Simulation summary

MS2 predicts that MgCdZn2O4 (Amm2) (-2.4% biaxial strain in the (001) plane) has a hole effective mass (harmonic mean over directions) of 0.503 m0.

GLLB-SC predicts that hexagonal Ca<sub>5</sub>As<sub>3</sub>H (P6<sub>3</sub>/mcm) (under biaxial strain of -1% in the (0001) plane) has a hole effective mass (harmonic mean over directions) of 0.254 m0.

PBE+D3(BJ) predicts that trigonal W<sub>4</sub>Se<sub>5</sub>Te<sub>3</sub> (P3m1) (under biaxial strain of -2.4% in the (0001) plane) has a hole effective mass (harmonic mean over directions) of 1.741 m0, a strain energy E<sub>s</sub> of 16.83 meV atom⁻¹ and an average in-plane stress (σ<sub>xx</sub> + σ<sub>yy</sub>)/2 (tensile > 0) of -5.423 GPa.

DFT (PBE) predicts that monoclinic Li<sub>4</sub>Nb<sub>3</sub>Mn<sub>3</sub>Te<sub>2</sub>O<sub>16</sub> (Cm) (under uniaxial strain of +2.4% in the [010] direction, other dimensions fixed) (remark: not the ground state) has a hole effective mass (harmonic mean over directions) of 7.902 m0, a largest atomic spin magnetic moment of 4.004 μ_B, a strain energy E<sub>s</sub> of 3.804 meV atom⁻¹ and an applied uniaxial stress (σ > 0 for tension) of 3.936 GPa.

DFT (PBE) gives hexagonal K<sub>5</sub>NaSe<sub>3</sub> (P-62m) a hole effective mass (harmonic mean over directions) of 1.716 m0.

DFT (PBEsol) gives rhombohedral Na<sub>5</sub>Cl<sub>4</sub>Br (R-3m) (under biaxial strain of +1.2% in the (0001) plane) a hole effective mass (harmonic mean over directions) of 1.237 m0, a strain energy E<sub>s</sub> of 0.499 meV atom⁻¹ and an average in-plane stress (σ<sub>xx</sub> + σ<sub>yy</sub>)/2 (tensile > 0) of 0.491 GPa.

GLLB-SC gives SbI3 (P63) (-3.6% uniaxial strain along [11-20], other dimensions held) a hole effective mass (harmonic mean over directions) of 2.344 m0.

rSCAN gives rhombohedral Sc<sub>2</sub>In<sub>2</sub>YN<sub>5</sub> (R3m) a hole effective mass (harmonic mean over directions) of 0.432 m0.